Simulation summary

Sc2Pd4InSn (space group R-3m); DFT-r2SCAN; wavelength (dip in reflectance): 500 nm; reflectance (dip in reflectance): 31 %
RaICl (space group Pnma, No. 62); r2SCAN+rVV10; energy above hull: 0.0 meV/atom; cohesive energy: 4.05 eV/atom; density: 5.86 g/cm³; formation energy with spin-orbit coupling: -2.562 eV/atom
Zr5Si3Sb (space group P63/mcm, No. 193); DFT-r2SCAN; permittivity at 633 nm (ε1): 0.50; permittivity at 633 nm (ε2): 22
V2MoRh9 (space group R3m, No. 160); DFT-r2SCAN; width of hyperbolic range: 0.00 eV; mean interband ε2 from 800 to 2500 nm: 62